{"formula": "LiZnCl₃", "sg": "C2/m, No. 12", "case": "neutral Cl self-interstitial, 30-atom cell, from the pure elements", "xc": "HSE06+D3(BJ)", "remark": "doubtful: it includes the strain energy of another functional's geometry", "formation energy E_f [eV]": 1.13}
{"formula": "Nb₃Fe₇CoAl", "sg": "P3m1, No. 156", "case": "neutral antisite Al on the Fe sublattice (next to 6 Fe), 36-atom cell, from the pure elements", "xc": "PET-OMat-S (machine-learned potential)", "remark": "not the ground state", "formation energy E_f [eV]": -0.79}
{"formula": "W2TiMoTe8", "sg": "P-6m2", "case": "neutral O interstitial, 36-atom cell, from the pure elements", "xc": "r²SCAN+rVV10", "formation energy E_f [eV]": -1.27}
{"formula": "Zr3Ni2Si4", "sg": "C2/m", "case": "neutral Zr vacancy (12-fold site), 27-atom cell, from the pure elements", "xc": "PBEsol", "formation energy E_f [eV]": 4.33}
{"formula": "Sr2SnS3Se", "sg": "Ama2", "case": "neutral Se vacancy, 28-atom cell, from the pure elements", "xc": "PET-OMat-S (machine-learned potential)", "formation energy E_f [eV]": 1.51}
{"formula": "PtPd2Cu9", "sg": "P4/mmm", "case": "neutral Cu vacancy (site 2 of 4), 48-atom cell, from the pure elements", "xc": "r2SCAN", "formation energy E_f [eV]": 1.27}
{"formula": "MgNi", "sg": "P63/mmc", "case": "neutral C interstitial, 36-atom cell, Ni-rich", "xc": "HSE06", "remark": "doubtful: it includes the strain energy of another functional's geometry", "formation energy E_f [eV]": 0.91}
{"formula": "BaPb₂S₃", "sg": "P3̄m1, No. 164", "case": "neutral Pb-site vacancy, 24-atom cell, from the pure elements", "xc": "r2SCAN", "formation energy E_f [eV]": 3.06}
{"formula": "monoclinic sodium hexafluoroferrate", "case": "neutral Fe-site vacancy, 40-atom cell, from the pure elements", "xc": "PBEsol", "formation energy E_f [eV]": 8.26}
{"formula": "cubic antiperovskite Ba₃SnN", "case": "neutral N-site vacancy, 40-atom cell, from the pure elements", "xc": "r2SCAN", "formation energy E_f [eV]": -1.15}
{"formula": "YAu₂Al₂", "sg": "I4/mmm, No. 139", "case": "neutral Al-site vacancy, 25-atom cell, from the pure elements", "xc": "MACE-MPA-0 (machine-learned potential)", "formation energy E_f [eV]": 1.40}
{"formula": "Y8Pt3PSe4", "sg": "R-3m", "case": "neutral Y vacancy (next to 3 Pt and 3 Se), 32-atom cell, from the pure elements", "xc": "PET-OMat-S (machine-learned potential)", "formation energy E_f [eV]": 2.56}
{"formula": "Ag₅Al", "sg": "P4/mmm, No. 123", "case": "neutral antisite Al on the Ag sublattice (site 3 of 3), 24-atom cell, Ag-rich", "xc": "PBEsol", "formation energy E_f [eV]": -0.14}
{"formula": "Co₇Al", "sg": "Fm3̄m, No. 225", "case": "neutral Al-site vacancy, 32-atom cell, Al-rich", "xc": "r2SCAN", "formation energy E_f [eV]": 2.65}
{"formula": "KCa₂O₆I", "sg": "R3, No. 146", "case": "neutral Ca-site vacancy (site 1 of 2), 40-atom cell, from the pure elements", "xc": "PET-OMat-S (machine-learned potential)", "formation energy E_f [eV]": 8.81}
{"formula": "KScSeTe", "sg": "R3m", "case": "neutral Sc-on-K antisite, 28-atom cell, from the pure elements", "xc": "PBEsol", "formation energy E_f [eV]": 1.52}